crystal	symmetry	case	theory	remark	ΔEf [eV per atom]
NaMnSn3O8	Cm, monoclinic	-	PBE+U	-	-2.03
InAl2N2As	P3m1, trigonal	-	revPBE+D3(BJ)	-	-0.72
In6P3As2Sb	P-4m2, tetragonal	-	PET-OMAD-S (machine-learned potential)	-	-0.16
CuGaSeTe	I4mm, tetragonal	-	rev-vdW-DF2	-	-0.13
ordered HfSi0.5Ge0.5	Pmmm, orthorhombic	-	LAK	-	-0.34
MnPt2Al	Fm-3m, cubic	-	revPBE	doubtful: it includes the strain energy of another functional's geometry	-0.68
WRe3S2Se6	P3m1, trigonal	-	PBE+rVV10L	doubtful: it includes the strain energy of another functional's geometry	-0.26
ordered Ge0.9Si0.1	R3m, rhombohedral	-	PBE	doubtful: it includes the strain energy of another functional's geometry	0.02
Mo6TlTe8	R-3, rhombohedral	-	vdW-DF-cx	-	-0.17
GeZn2O3	Cm, monoclinic	-	r2SCAN+rVV10	doubtful: it includes the strain energy of another functional's geometry	-1.43
BaPd2P2	P4/mmm	-	PET-OMat-S (machine-learned potential)	-	-0.80
VPt2Se6	-	ultrathin sheet	r2SCAN	doubtful: it includes the strain energy of another functional's geometry	-0.51